Computed values

[r2SCAN meta-GGA] Au8Sn [Immm, #71]: unscreened free-electron (Drude) plasma energy = 6.96 eV, lowest of the three principal unscreened plasma energies = 6.78 eV, Q_LSP (−ε′/ε″) at 633 nm = 1.8, solar absorptance at zero transmittance = 22 %, visible light transmittance of a 10 nm film = 41 %, width of the hyperbolic frequency range = 0.00 eV
[r2SCAN meta-GGA] Pd3Pt2Sn2 [C2/m, #12]: unscreened free-electron (Drude) plasma energy = 5.91 eV, lowest of the three principal unscreened plasma energies = 5.15 eV, Q_LSP (−ε′/ε″) at 633 nm = 0.38, solar absorptance at zero transmittance = 36 %, visible light transmittance of a 10 nm film = 31 %, width of the hyperbolic frequency range = 0.00 eV
[r2SCAN meta-GGA] Y3Au3Al8 [C2/m, #12]: unscreened free-electron (Drude) plasma energy = 3.34 eV, lowest of the three principal unscreened plasma energies = 2.84 eV, energy of the lowest-lying plasmon = 14.16 eV, solar absorptance at zero transmittance = 40 %, visible light transmittance of a 10 nm film = 19 %, width of the hyperbolic frequency range = 0.00 eV
[r2SCAN meta-GGA] Ni2Rh2Zn3 [C2/m, #12]: unscreened free-electron (Drude) plasma energy = 4.24 eV, lowest of the three principal unscreened plasma energies = 3.44 eV, energy of the lowest-lying plasmon = 15.50 eV, Q_LSP (−ε′/ε″) at 633 nm = 0.40, solar absorptance at zero transmittance = 36 %, visible light transmittance of a 10 nm film = 25 %
[r2SCAN meta-GGA] Zr3RhO [Cmcm, #63]: unscreened free-electron (Drude) plasma energy = 3.64 eV, lowest of the three principal unscreened plasma energies = 2.70 eV, energy of the lowest-lying plasmon = 9.95 eV, Q_LSP (−ε′/ε″) at 633 nm = 0.04, solar absorptance at zero transmittance = 43 %, visible light transmittance of a 10 nm film = 24 %
[r2SCAN meta-GGA] NbPd14Zn [P4/mmm, #123]: unscreened free-electron (Drude) plasma energy = 3.99 eV, lowest of the three principal unscreened plasma energies = 3.57 eV, energy of the lowest-lying plasmon = 8.29 eV, Q_LSP (−ε′/ε″) at 633 nm = 0.58, solar absorptance at zero transmittance = 30 %, visible light transmittance of a 10 nm film = 17 %
[r2SCAN meta-GGA] PdSnP [P21/c, #14]: unscreened free-electron (Drude) plasma energy = 2.11 eV, lowest of the three principal unscreened plasma energies = 1.49 eV, energy of the lowest-lying plasmon = 17.26 eV, solar absorptance at zero transmittance = 46 %, visible light transmittance of a 10 nm film = 16 %, width of the hyperbolic frequency range = 0.00 eV
[r2SCAN meta-GGA] Sc2RhAl [Fm-3m, #225]: unscreened free-electron (Drude) plasma energy = 4.23 eV, energy of the lowest-lying plasmon = 13.90 eV, solar absorptance at zero transmittance = 47 %, visible light transmittance of a 10 nm film = 49 %, mean imaginary dielectric constant ε₂ due to interband transitions at wavelengths of 800 to 2500 nm = 33
[r2SCAN meta-GGA] MgRhAl4 [Pmma]: unscreened free-electron (Drude) plasma energy = 4.48 eV, lowest of the three principal unscreened plasma energies = 3.51 eV, energy of the lowest-lying plasmon = 16.40 eV, solar absorptance at zero transmittance = 38 %, visible light transmittance of a 10 nm film = 12 %, width of the hyperbolic frequency range = 0.00 eV
[r2SCAN meta-GGA] FeCo7 [Immm, #71]: unscreened free-electron (Drude) plasma energy = 7.78 eV, lowest of the three principal unscreened plasma energies = 7.32 eV, energy of the lowest-lying plasmon = 15.47 eV, Q_LSP (−ε′/ε″) at 633 nm = 0.05, solar absorptance at zero transmittance = 30 %, visible light transmittance of a 10 nm film = 28 %
[r2SCAN meta-GGA] Y7Mg [Fm-3m, #225]: unscreened free-electron (Drude) plasma energy = 2.37 eV, energy of the lowest-lying plasmon = 11.31 eV, Q_LSP (−ε′/ε″) at 633 nm = 0.63, solar absorptance at zero transmittance = 39 %, visible light transmittance of a 10 nm film = 35 %, mean imaginary dielectric constant ε₂ due to interband transitions at wavelengths of 800 to 2500 nm = 41
[r2SCAN meta-GGA] V6CoAl [Pm-3, #200]: unscreened free-electron (Drude) plasma energy = 3.02 eV, energy of the lowest-lying plasmon = 19.30 eV, Q_LSP (−ε′/ε″) at 633 nm = 0.29, solar absorptance at zero transmittance = 32 %, visible light transmittance of a 10 nm film = 14 %, mean imaginary dielectric constant ε₂ due to interband transitions at wavelengths of 800 to 2500 nm = 66
[r2SCAN meta-GGA] Sc3Au4Sn4 [Immm, #71]: unscreened free-electron (Drude) plasma energy = 2.88 eV, lowest of the three principal unscreened plasma energies = 2.19 eV, energy of the lowest-lying plasmon = 12.77 eV, solar absorptance at zero transmittance = 44 %, visible light transmittance of a 10 nm film = 18 %, width of the hyperbolic frequency range = 0.00 eV
[r2SCAN meta-GGA] TiTaRhIr [I-4m2, #119]: unscreened free-electron (Drude) plasma energy = 5.50 eV, lowest of the three principal unscreened plasma energies = 5.21 eV, energy of the lowest-lying plasmon = 13.55 eV, solar absorptance at zero transmittance = 41 %, visible light transmittance of a 10 nm film = 15 %, width of the hyperbolic frequency range = 0.00 eV
[r2SCAN meta-GGA] SrNi2Al5 [Immm, #71]: unscreened free-electron (Drude) plasma energy = 4.67 eV, lowest of the three principal unscreened plasma energies = 4.15 eV, energy of the lowest-lying plasmon = 14.36 eV, solar absorptance at zero transmittance = 40 %, visible light transmittance of a 10 nm film = 26 %, width of the hyperbolic frequency range = 0.00 eV
[r2SCAN meta-GGA] MnPd7 [Fm-3m, #225]: unscreened free-electron (Drude) plasma energy = 6.18 eV, energy of the lowest-lying plasmon = 7.93 eV, Q_LSP (−ε′/ε″) at 633 nm = 0.84, solar absorptance at zero transmittance = 28 %, visible light transmittance of a 10 nm film = 27 %, mean imaginary dielectric constant ε₂ due to interband transitions at wavelengths of 800 to 2500 nm = 40
[r2SCAN meta-GGA] Ti2Pd8Zn [C2/m, #12]: unscreened free-electron (Drude) plasma energy = 3.16 eV, lowest of the three principal unscreened plasma energies = 3.00 eV, energy of the lowest-lying plasmon = 9.07 eV, solar absorptance at zero transmittance = 38 %, visible light transmittance of a 10 nm film = 15 %, width of the hyperbolic frequency range = 0.00 eV
[r2SCAN meta-GGA] RuRhAl2 [Fm-3m, #225]: unscreened free-electron (Drude) plasma energy = 6.45 eV, solar absorptance at zero transmittance = 43 %, visible light transmittance of a 10 nm film = 40 %, mean imaginary dielectric constant ε₂ due to interband transitions at wavelengths of 800 to 2500 nm = 8.6
[r2SCAN meta-GGA] ordered Ba0.5Sr0.5GaGe [P63/mmc, #194]: unscreened free-electron (Drude) plasma energy = 2.89 eV, lowest of the three principal unscreened plasma energies = 2.81 eV, energy of the lowest-lying plasmon = 11.81 eV, solar absorptance at zero transmittance = 55 %, visible light transmittance of a 10 nm film = 27 %, width of the hyperbolic frequency range = 0.00 eV
[r2SCAN meta-GGA] LaPt2In [Amm2, #38]: unscreened free-electron (Drude) plasma energy = 3.88 eV, lowest of the three principal unscreened plasma energies = 1.82 eV, energy of the lowest-lying plasmon = 10.94 eV, solar absorptance at zero transmittance = 44 %, visible light transmittance of a 10 nm film = 27 %, width of the hyperbolic frequency range = 0.10 eV
[r2SCAN meta-GGA] BaPd2Zn2 [Fddd, #70]: unscreened free-electron (Drude) plasma energy = 3.56 eV, lowest of the three principal unscreened plasma energies = 2.63 eV, energy of the lowest-lying plasmon = 9.28 eV, Q_LSP (−ε′/ε″) at 633 nm = 0.28, solar absorptance at zero transmittance = 43 %, visible light transmittance of a 10 nm film = 36 %
[r2SCAN meta-GGA] CeZn11 [I41/amd, #141]: unscreened free-electron (Drude) plasma energy = 3.32 eV, lowest of the three principal unscreened plasma energies = 3.14 eV, energy of the lowest-lying plasmon = 12.41 eV, Q_LSP (−ε′/ε″) at 633 nm = 0.22, solar absorptance at zero transmittance = 34 %, visible light transmittance of a 10 nm film = 12 %
[r2SCAN meta-GGA] Ta3V3Ir2 [R32, #155]: unscreened free-electron (Drude) plasma energy = 3.75 eV, energy of the lowest-lying plasmon = 23.52 eV, Q_LSP (−ε′/ε″) at 633 nm = 0.09, solar absorptance at zero transmittance = 35 %, visible light transmittance of a 10 nm film = 11 %, width of the hyperbolic frequency range = 0.00 eV
[r2SCAN meta-GGA] Mo4Zn5 [I4/mmm, #139]: unscreened free-electron (Drude) plasma energy = 3.52 eV, lowest of the three principal unscreened plasma energies = 2.92 eV, energy of the lowest-lying plasmon = 16.83 eV, solar absorptance at zero transmittance = 43 %, visible light transmittance of a 10 nm film = 19 %, width of the hyperbolic frequency range = 0.00 eV